DFT results

r2SCAN run on GdURu₂ [#123] finished: nearest neighbours (U–Ru) = 2.80 Å, nearest neighbours (Gd–Ru) = 3.12 Å
r2SCAN run on CaScMg2Au4 [R-3m] finished: permittivity at 633 nm (ε1) = -11, permittivity at 633 nm (ε2) = 7.1
r2SCAN+rVV10 run on KScGe₂Cl₈ [#2] finished: hole mass (at 16° from [110]) = 1.1 m_e, hole mass (at 20° from [011]) = 4.1 m_e, hole mass (at 28° from a) = 8.1 m_e
r2SCAN+U run on RbNp(PO₄)₂ [#12] finished: formation energy = -2.72 eV/atom
HSE06 run on K3LiNp2Se6 [C2/m] finished: computed least direct gap = 2.29 eV
r2SCAN run on Sr3ZnNb2O9 [P-3m1] finished: bulk modulus = 157 GPa
r2SCAN run on YZr₂Pd₉ [#123] finished: nearest neighbours (Zr–Pd) = 2.78 Å, nearest neighbours (Pd–Pd) = 2.82 Å, nearest neighbours (Y–Pd) = 2.85 Å
HSE06 run on Ba(OCN)I [Pnma] finished: computed least direct gap = 5.66 eV, computed band gap with spin-orbit coupling = 5.34 eV, computed least direct gap with spin-orbit coupling = 5.34 eV